Computed values

Formula, Symmetry, Case, Functional, Remark, ΔE_f [eV]
W3Rh5, Amm2, "neutral W vacancy (site 2 of 3), 32-atom host supercell, W-rich regime", MS0, doubtful: it includes the strain energy of another functional's geometry, 2.44
ZnGa5O8, I-4m2, "neutral interstitial H atom, 28-atom supercell, referenced to the pure elements", r²SCAN, -, 0.36
CuGa2Te4, I-42m, "neutral interstitial H atom, 35-atom supercell, referenced to the pure elements", PET-OMat-S (machine-learned potential), -, 0.37
Sr2Rh3CuGa4, P-4m2, "neutral H interstitial, 30-atom cell, from the pure elements", vdW-DF3-opt1, doubtful: it includes the strain energy of another functional's geometry, 0.01
BaFeSi3, I4mm, "neutral Si vacancy (5-fold site), 25-atom supercell, referenced to the pure elements", optB86b-vdW, doubtful: it includes the strain energy of another functional's geometry, 0.93
VGe2 (vanadium digermanide), I4/mmm, "neutral interstitial B atom, 27-atom host supercell, V-rich regime", GGA-PBEsol, -, 1.11
KVS2O8, C2/m, "neutral interstitial H atom, 36-atom supercell, referenced to the pure elements", GGA-PBEsol, -, 0.78
Ba2InTe4, P21/m, "neutral Te-on-In antisite, 28-atom cell, from the pure elements", r²SCAN, "doubtful: the k-mesh, or the interpolation on it, may be too coarse", 2.28
Lu2Si2O7 (lutetium disilicate), P4_12_12, "neutral O vacancy (site 2 of 4), 44-atom supercell, referenced to the pure elements", r²SCAN, -, 6.56
In2AlN2As, P3m1, "neutral interstitial H atom, 24-atom supercell, referenced to the pure elements", HSE, doubtful: it includes the strain energy of another functional's geometry, 0.62
Ga4N3P, I-42m, "neutral N vacancy (site 1 of 2), 32-atom supercell, referenced to the pure elements", GGA-PBEsol, -, 2.95
ScZn2Ge, P4/mmm, "neutral Ge vacancy, 32-atom supercell, referenced to the pure elements", r²SCAN, doubtful, 1.87
Y3TiGa12, P4/mmm, "neutral Ga vacancy (site 3 of 5), 32-atom supercell, referenced to the pure elements", SevenNet-l3i5 (machine-learned potential), -, 0.64
Zr6C3O2, C2/m, "neutral C vacancy (site 1 of 2), 33-atom supercell, referenced to the pure elements", HSE, doubtful: it includes the strain energy of another functional's geometry, 3.04
Sn2Ge3S2Se3, Cm, "neutral S vacancy (5-fold site), 50-atom supercell, referenced to the pure elements", HSE, doubtful: it includes the strain energy of another functional's geometry, 1.69
Mg6Ir, Cmcm, "neutral interstitial C atom, 42-atom host supercell, Ir-rich regime", LDA, doubtful: it includes the strain energy of another functional's geometry, 1.29
HfZrTi2As2, I4mm, "neutral As-on-Zr antisite, 30-atom cell, from the pure elements", PET-OMat-S (machine-learned potential), -, 3.18
Hf2TaSe6, -, "neutral Ta-on-Hf antisite in a sheet, 36-atom supercell, referenced to the pure elements", optB86b-vdW, doubtful: it includes the strain energy of another functional's geometry, 1.69
Sc2ZrS3, P6_3/mmc, "neutral S vacancy (next to 6 Sc), 36-atom supercell, referenced to the pure elements", PET-OMat-S (machine-learned potential), -, 3.75
SrPdRhGe2, P4/nmm, "neutral Sr vacancy, 30-atom supercell, referenced to the pure elements", GGA-PBEsol, -, 3.60
Nb2RuIr9, P4/mmm, "neutral Nb vacancy, 48-atom supercell, referenced to the pure elements", SG4, doubtful: it includes the strain energy of another functional's geometry, 4.36
Pt4InP, P4/mmm, "neutral In vacancy, 24-atom supercell, referenced to the pure elements", MACE-MPA-0 (machine-learned potential), -, 3.17
Ta2Mo3, I4/mmm, "neutral Mo vacancy (14-fold site), 25-atom host supercell, Mo-rich regime", PET-MAD-S 1.6 (machine-learned potential), -, 3.57
Mg3Y3PdGa2, P31m, "neutral Y interstitial, 27-atom cell, from the pure elements", HSE, doubtful: it includes the strain energy of another functional's geometry, 2.79